DFT results

| Crystal | System | Theory | Remark | Transition-state Bader charge of the reacting silicon atom [e] | Transition-state Bader charge of the reacting hydrogen atom [e] |
|---|---|---|---|---|---|
| (101) surface of α-cristobalite SiO$_2$ with 4.9 Q³ silanols per nm² | reaction OH* + AcOH → OAc* + H2O (surface group's replacement), simulation cell of area 1.63 nm² | r2SCAN+rVV10 | charges from the smooth valence density | 3.24 | 0.65 |